Calculated properties

amorphous In-Ga-Zn-O (In:Ga:Zn = 2:1:3), O atom (bonded to 1 In, 1 Ga and 2 Zn; 3.62 Å from the defect) at interstitial H (charge +1; as a hydroxyl; nearest metals Zn at 2.5 Å, Zn at 2.5 Å, In at 2.7 Å, Zn at 2.7 Å and In at 3.0 Å)
functional: HSE06 on r2SCAN geometries
remark: such values missed their lab check; a learned potential made the glass
C_Q (e²qQ/h) of ¹⁷O: 2.44 MHz

α-quartz silicon dioxide, substitutional aluminum on the silicon site, spin magnetic moments of 2 and 1 μB in charge states +1 and 0, respectively
functional: DD-r2SCAN
remark: such values missed their lab check
reorganisation energy λ for q = +1, starting at the q = 0 equilibrium geometry: 1.48 eV
mean number of phonons emitted (Huang–Rhys factor) on relaxing in charge state +1 from the charge 0 geometry: 29
ħΩ (charge +1, +1/0 configuration coordinate): 43 meV
reorganisation energy λ for q = 0, starting at the q = +1 equilibrium geometry: 1.78 eV
mean number of phonons emitted (Huang–Rhys factor) on relaxing in charge state 0 from the charge +1 geometry: 29
ħΩ (charge 0, +1/0 configuration coordinate): 54 meV

hexagonal gallium(III) nitride, nitrogen interstitial, charge -1, Cs symmetry, local vibrational mode: the 3rd highest of 5
functional: r²SCAN
Δω_harm (¹⁴N → ¹⁵N at the defect N): -24.9 cm^-1

pristine TiN(100), C atom (bonded to 3 H and O) of intact adsorbed MeOH, adsorbate coverage of 0.86 per nm²
functional: PBEsol ΔSCF on r2SCAN+rVV10 geometries
remark: not checked against measurements
core-level C 1s binding-energy shift (relative to C bonded to 3 H and O in gaseous MeOH, after adding the adsorbate-free surface's work function): -1.94 eV

gas-phase dissociation SiMe2 → SiMe + CH3
functional: r2SCAN-D4//ωB97X-D3(BJ)
remark: not checked against measurements
bond strength (BDE, 0 K): 2.91 eV

AgBi6S9 (C2/m), relaxed using the r2SCAN functional, b the shortest axis and c the longest
functional: r2SCAN with spin–orbit coupling + Boltzmann transport with a constant mean free path
remark: the same calculation in r2SCAN missed its lab check; without dispersion, so weakly bound layers or chains may lie too far apart; so anisotropic that a polycrystal's value can lie far from the mean; numerically unsure, as it hardly conducts in one direction
apparent Hall density at T = 295 K based on the magnitude of the average R_H: 0.0959 ×10²² cm⁻³

S_Ru defect 3.0 Å below the Ru(10-10) surface
functional: BEEF-vdW on rescaled rev-vdW-DF2 geometries
remark: the same calculation in rev-vdW-DF2 missed its lab check on pure metals
substitution energy of S for Ru (S referenced to gas-phase H2S minus H2, Ru to solid Ru): 2.00 eV
energy of segregation from the corresponding site 4.6 Å deep to this site (negative if favorable): -0.04 eV

amorphous In-Ga-Zn-O (In:Ga:Zn = 2:1:1), 12 non-hydroxyl O atoms (those within 4 Å of the defect) at interstitial H (charge -1; as a hydroxyl; nearest metals Zn at 2.5 Å, Zn at 2.6 Å, In at 2.6 Å, In at 2.8 Å and Ga at 2.8 Å)
functional: r²SCAN
remark: not checked against measurements; a learned potential made the glass; metals trap two of the electrons, and in HSE06 such forms are almost never as stable as charge +1; includes a lasting rearrangement of the glass; without the cell's charged background, about 0.2 eV higher per unit of positive charge
average initial-state O 1s BE shift vs. the same atoms in the defect-free cell: 0.07 eV

diamond cubic elemental silicon, tantalum interstitial, charge +1, spin 1, about C3v symmetry, nucleus: Si with 4 Si at 2.33 to 2.44 Å and 1 Ta at 2.49 Å, 2.49 Å from the atom with the most spin, mean of 3 alike
functional: DD-PBE0 on HSE06 geometries
remark: the ground state is unsure; sensitive to the k-mesh
Voronoi atomic spin population ρ: 0.056 electrons

H-covered Si(111), neutral Sn atom on Si's site, cell cross-section 1.15 nm² parallel to the surface
functional: r2SCAN+rVV10
mean bond distance from Sn in the top atomic layer to neighbouring host atoms: 2.53 Å
⟨d(Sn–host)⟩ for Sn in atomic layer 2: 2.54 Å
average tin–host bond length (tin in the third atomic layer): 2.54 Å
mean length of the Sn atom's bonds to the host (in the fourth atomic layer): 2.52 Å
mean length of the Sn atom's bonds to the host (in the eighth atomic layer): 2.52 Å

surface reaction cyclo[CH(CH2CH3)CH2CH2CH2CH2](ads) → cyclo[C(CH2CH3)CH2CH2CH2CH2](ads) + H(ads) on Ir(111)
functional: rev-vdW-DF2
remark: further bonds break past the saddle
C–H distance in the transition state, breaking bond: 1.93 Å
imaginary frequency of the transition state (magnitude, rigid slab): 172 cm^-1
Bader charge on the adsorbate in the transition state (net): 0.25 e
ΔE_ZPE‡ for the forward reaction: -0.18 eV

bare W(110), HfCl4 adsorbed on a full inhibitor layer of butylamine (bound by BuNH2 → C4H10N* + ½ H2; 6.1 per nm²), 1.48 nm² cell, gas at 10 Pa
functional: transition-state theory on r2SCAN+rVV10
remark: not checked against measurements; with estimated vibrations
log10 of the equilibrium fractional coverage by the intact molecule at 250 °C, ignoring reactions: -10.2

amorphous In-Ga-Zn-O (In:Ga:Zn = 5:1:3), O atom (bonded to 3 In and 1 Zn at 1.93 to 2.28 Å) (the higher in coupling of 2 such), sample 1, generated by quenching, no defect introduced
functional: HSE06 on r2SCAN geometries
remark: such values missed their lab check; a learned potential made the glass
C_Q (e²qQ/h) of ¹⁷O: 2.09 MHz

reduced-density amorphous InGaZnO4 (ρ = 5.24 g cm⁻³), In atom (bonded to 6 O at 2.07 to 2.64 Å), sample 3, generated by quenching, no defect introduced
functional: r²SCAN
remark: such values missed their lab check, which had only other elements; a learned potential made the glass
¹¹⁵In nuclear quadrupole coupling constant (C_Q): 224 MHz
electric-field-gradient (EFG) asymmetry η: 0.88

cubic indium sesquioxide, substitutional phosphorus on the indium site, In position of site symmetry C2, defect charge +2, defect density 1E20/cm³, electron-phonon scattering not included
functional: r2SCAN + T-matrix and Boltzmann transport
remark: this method missed its lab check on dopants that give free carriers; the defect's scattering is probably a little low
lattice contribution to the thermal conductivity at 200 K: 11.8 W/(m K)
lattice contribution to the thermal conductivity at 400 K: 6.70 W/(m K)
lattice contribution to the thermal conductivity at 600 K: 4.94 W/(m K)

gas-phase DEA reaction CuCl(PH3) + e⁻ → Cu(PH3) + Cl⁻
functional: B2GP-PLYP-D3(BJ)//ωB97X-D3(BJ)
remark: not checked against measurements
thermochemical onset at 0 K: 1.52 eV

potassium interstitial in amorphous TiSi2O6, electron chemical potential at midgap
functional: DD-PBE0 on r2SCAN geometries
remark: not checked against measurements; a learned potential made the glass
minimum-energy charge state q: 1 e

β-Si3N4(0001) terminated with 6.0 OH nm⁻² and 6.0 NH nm⁻², ordered monolayer of the silanetriol C12H12O3Si (O-H* + R-Si(OH)3 → O-Si(OH)2R* + H2O, R = biphenyl-4-yl), 2 molecules per square nanometre, with 1 in the computational cell
functional: r2SCAN+rVV10 on rev-vdW-DF2 geometries
remark: not checked against measurements; the silanes aren't cross-linked
energy change per molecule on reaction of the gas with the uncoated surface (negative if energy is released): -1.31 eV

wurtzite Al0.67Sc0.33N with B on 2.08% of the cation sites, stress-free, one quasi-random Al31Sc16BN48 cell, uniform polarization reversal through the layered hexagonal structure
functional: r2SCAN+rVV10
V‡ per cation site: 21.85 Å^3
(c/a)_TS: 1.299
computed band gap (at the transition state): 1.95 eV

bare wurtzite ZnO(10-10), ordered monolayer of the thiol C18H38S (R-SH → RS* + H*, R = octadecyl, H* on a surface anion)
functional: BEEF-vdW on rev-vdW-DF2 geometries
remark: this kind of calculation missed its lab check
most favourable monolayer density in terms of energy per molecule (of 2.98, 3.98 and 4.47): 3.98 molecules/nm²

Si2H6 on Mo(110) precovered with 0.5 ML O in threefold hollow sites, (2×1) cell, adsorbed as the whole molecule, 0.89 per square nanometre
functional: r2SCAN+rVV10
remark: partly dissociated, with a bond stretched by over 18%; some Bader basins are ill defined
net QTAIM charge of the adsorbate: -0.39 e

removal of one neutral hydrogen atom from a free, rearranged MoHCl4⁺ ion to leave MoCl4⁺
functional: ωB97M-V//ωB97X-D3(BJ)
remark: not checked against measurements
energy of dissociation at 0 K: 2.14 eV

reaction HCl* → Cl* + H* on Ni/Si-terminated NiSi(010) (axes b < a < c)
functional: harmonic transition-state theory on optB88-vdW//rev-vdW-DF2
remark: the same calculation in rev-vdW-DF2 missed its lab check on barriers
log10 of the forward rate constant in s⁻¹ at 200 °C: 11.5
log10 of the forward rate constant in s⁻¹ at 300 °C: 11.5
log10 of the forward rate constant in s⁻¹ at 400 °C: 11.5
log₁₀(k_−1/s⁻¹), reverse step, per site with θ = 1 for each reacting adsorbate, T = 300 °C: -0.8
base-10 logarithm of the reactive sticking coefficient at 300 °C: -0.5

solid Sn(C8H21N2Si2)2 (C8H21N2Si2 has SMILES CC(=N[Si](C)(C)C)[N-][Si](C)(C)C), molecular crystal, space group Pbcn, 4 formula units per primitive cell
functional: r2SCAN-D4//rev-vdW-DF2
remark: the same calculation in rev-vdW-DF2 missed its lab check on differences between like compounds
static sublimation energy without vibrational contributions: 122.2 kJ/mol
enthalpy of sublimation at 298 K, estimated as the static sublimation energy minus 2RT: 117.2 kJ/mol
static sublimation energy (D4 dispersion term only): 92.4 kJ/mol